Calculated properties

With PBE0-D3(BJ)//ωB97X-D3(BJ), we obtain for the gas-phase dissociative electron attachment e⁻ + SbH2Ph → SbHPh⁻ + H (remark: not checked against measurements) a minimum energy thermochemically required for the reaction at 0 K of 1.20 eV. Calculations on the gas-phase dissociative electron attachment e⁻ + TiCl3(OPh) → TiCl3 + OPh⁻ with PBE0-D3(BJ)//ωB97X-D3(BJ) (remark: not checked against measurements) yield a minimum energy thermochemically required for the reaction at 0 K of 1.01 eV. Calculations on the electron-induced heterolytic cleavage CrO₂I₂ → CrO₂I⁻ + I⁺ in the gas phase with CCSD(T)//ωB97X-D3(BJ) (remark: not checked against measurements; some of this molecule's thresholds have a large triples correction; includes a large, rough spin-orbit shift) yield a minimum energy thermochemically required for the reaction at 0 K of 8.92 eV. Calculations on the gas-phase DEA reaction CBr₂ + e⁻ → CBr + Br⁻ with CCSD(T)//ωB97X-D3(BJ) (remark: not checked against measurements) yield a minimum energy thermochemically required for the reaction at 0 K of -0.62 eV. Calculations on the electron-induced dipolar dissociation of gaseous H₂CN into H⁻ and HCN⁺ (parent molecule: methaniminyl radical) with PBE0-D3(BJ)//ωB97X-D3(BJ) (remark: not checked against measurements) yield a minimum energy thermochemically required for the reaction at 0 K of 14.12 eV. Calculations on the gas-phase dissociative ionization e⁻ + SnH3(OSiMe3) → SnH2(OSiMe3)⁺ (rearranged) + H + 2 e⁻ with ωB97M-V//ωB97X-D3(BJ) (remark: not checked against measurements) yield a minimum energy thermochemically required for the reaction at 0 K of 9.51 eV. Calculations on the gas-phase dissociative ionization e⁻ + SnF4(SMe2) → SnF4 + Me2S⁺ + 2 e⁻ with r2SCAN-D4//ωB97X-D3(BJ) (remark: not checked against measurements) yield a minimum energy thermochemically required for the reaction at 0 K of 9.48 eV. With B2GP-PLYP-D3(BJ)//ωB97X-D3(BJ), we obtain for the gas-phase dissociative ionization e⁻ + Ir(MeCp)(C2H4) → Ir(MeCp)⁺ + C2H4 + 2 e⁻ (remark: not checked against measurements) a minimum energy thermochemically required for the reaction at 0 K of 9.38 eV.